DFT results

formula; symmetry; system; theory; E_CBM − E_VBM of the bands used (HSE06+SOC) [eV]
AlGa12InN14; P3; -; r2SCAN's bands fitted to HSE06's (with spin-orbit coupling); 3.08
silicon ditelluride; Fdd2; temperature: 900, bands: hse06, carriers: electrons, doping: 19; r2SCAN's bands fitted to HSE06's (with spin-orbit coupling); 1.76
MgCu2GeTe4; I-42m; temperature: 600, bands: hse06, carriers: electrons, doping: 19; r2SCAN's bands fitted to HSE06's (with spin-orbit coupling); 0.69
Ag2MgSiSe4; I-42m; -; r2SCAN's bands fitted to HSE06's (with spin-orbit coupling); 1.80
ZrBaN2; P4/nmm; temperature: 300, bands: hse06, carriers: electrons, doping: 19; r2SCAN's bands fitted to HSE06's (with spin-orbit coupling); 2.04
arsenic telluride; Pnn2; temperature: 300, bands: hse06, carriers: holes, doping: 19; r2SCAN's bands fitted to HSE06's (with spin-orbit coupling); 0.90
Bi2Ba3; Pnma; temperature: 300, bands: hse06, carriers: holes, doping: 19; r2SCAN's bands fitted to HSE06's (with spin-orbit coupling); 0.32
CsNi2CoO6; P-31m; temperature: 600, bands: hse06, carriers: electrons, doping: 19; r2SCAN's bands fitted to HSE06's (with spin-orbit coupling); 2.98
CaPo; P63/mmc; temperature: 900, bands: hse06, carriers: electrons, doping: 19; r2SCAN's bands fitted to HSE06's (with spin-orbit coupling); 1.34
Sn2ZrSe4; Pbam; temperature: 900, bands: hse06, carriers: electrons, doping: 19; r2SCAN's bands fitted to HSE06's (with spin-orbit coupling); 0.99
Hg2W3MoSe6S2; R-3m; -; r2SCAN's bands fitted to HSE06's (with spin-orbit coupling); 0.60
AgCuAsP3; P21/c; temperature: 600, bands: hse06, carriers: holes, doping: 19; r2SCAN's bands fitted to HSE06's (with spin-orbit coupling); 0.85
Rh5RbS8; C2/m; temperature: 600, bands: hse06, carriers: holes, doping: 19; r2SCAN's bands fitted to HSE06's (with spin-orbit coupling); 1.42
SnBaGeSbAs; P42; temperature: 300, bands: hse06, carriers: electrons, doping: 19; r2SCAN's bands fitted to HSE06's (with spin-orbit coupling); 0.44
Zn2BaAs2; P-3m1; temperature: 600, bands: hse06, carriers: electrons, doping: 19; r2SCAN's bands fitted to HSE06's (with spin-orbit coupling); 0.85
AuAgSiSe3; Cc; -; r2SCAN's bands fitted to HSE06's (with spin-orbit coupling); 2.11
WAg4O5; I-4; temperature: 600, bands: hse06, carriers: holes, doping: 19; r2SCAN's bands fitted to HSE06's (with spin-orbit coupling); 1.76
ZnLa2BaS5; I4/mcm; -; r2SCAN's bands fitted to HSE06's (with spin-orbit coupling); 2.33
LuWB4; Pbam; temperature: 600, bands: hse06, carriers: holes, doping: 19; r2SCAN's bands fitted to HSE06's (with spin-orbit coupling); 0.44
Mg5SiSb2; R-3m; temperature: 300, bands: hse06, carriers: electrons, doping: 19; r2SCAN's bands fitted to HSE06's (with spin-orbit coupling); 0.54
AlY3Po6; Cmc21; temperature: 900, bands: hse06, carriers: holes, doping: 19; r2SCAN's bands fitted to HSE06's (with spin-orbit coupling); 0.80
SnZn2SiAs4; I-42m; temperature: 900, bands: hse06, carriers: electrons, doping: 19; r2SCAN's bands fitted to HSE06's (with spin-orbit coupling); 0.72
AgBa2AsTe; P63/mmc; temperature: 300, bands: hse06, carriers: holes, doping: 19; r2SCAN's bands fitted to HSE06's (with spin-orbit coupling); 1.10
pyrite-type magnesium ditelluride; -; temperature: 600, bands: hse06, carriers: electrons, doping: 19; r2SCAN's bands fitted to HSE06's (with spin-orbit coupling); 1.73
Co3Sn3Ge3IrTe6; R-3; temperature: 300, bands: hse06, carriers: electrons, doping: 19; r2SCAN's bands fitted to HSE06's (with spin-orbit coupling); 1.08
Sc5Cu9Se12; P31m; temperature: 300, bands: hse06, carriers: electrons, doping: 19; r2SCAN's bands fitted to HSE06's (with spin-orbit coupling); 0.88
Cu2Ga2Te3Se; C2; -; r2SCAN's bands fitted to HSE06's (with spin-orbit coupling); 1.18
HgAs2; Pna21; temperature: 600, bands: hse06, carriers: electrons, doping: 19; r2SCAN's bands fitted to HSE06's (with spin-orbit coupling); 0.93
PbSn2GeTe4; Cm; temperature: 600, bands: hse06, carriers: electrons, doping: 19; r2SCAN's bands fitted to HSE06's (with spin-orbit coupling); 0.40
Bi6WO12; R-3; temperature: 900, bands: hse06, carriers: electrons, doping: 19; r2SCAN's bands fitted to HSE06's (with spin-orbit coupling); 2.83
Ga3InO6; R-3; temperature: 300, bands: hse06, carriers: electrons, doping: 19; r2SCAN's bands fitted to HSE06's (with spin-orbit coupling); 3.90
Tl3GeTe3; R-3; temperature: 600, bands: hse06, carriers: holes, doping: 19; r2SCAN's bands fitted to HSE06's (with spin-orbit coupling); 0.91